Simulation summary

amorphous HfO2 surface with F at an areal density of 6.7 atoms/nm², N atom (bonded to N) of intact adsorbed N2O, coverage 0.84 × 10¹⁴ cm⁻²; r2SCAN ΔSCF on r2SCAN+rVV10 geometries (remark: not checked against measurements; one small patch, and a learned potential made the glass; the surface is metastable, as it has a lower form); initial-state component of the N 1s binding-energy shift with respect to N bonded to one other N in the free N2O molecule: 1.36 eV
clean, distorted cubic TaN(100) surface, N atom (bonded to 2 C and Si) of intact adsorbed SiH3(NiPr2), coverage 0.65 × 10¹⁴ cm⁻²; r2SCAN ΔSCF on r2SCAN+rVV10 geometries (remark: not checked against measurements; the thin slab distorts; the surface is metastable, as it has a lower form; the slab is probably too thin, so it may be 0.4 eV off; at best metastable, as a reacted form is lower); initial-state part of the N 1s shift (relative to N bonded to 2 C and Si in gaseous SiH3(NiPr2), after adding the adsorbate-free surface's work function): 0.98 eV